Q: What does r2SCAN+rVV10 give for Ag2BaS2Se2Sn in No. 5?
A: The energy separation between the two highest valence bands is 1.68 eV.

Task: estimate the r2SCAN+rVV10 result for I4Rb2Te in No. 139.
Answer: energy separation between the two highest valence bands 0.57 eV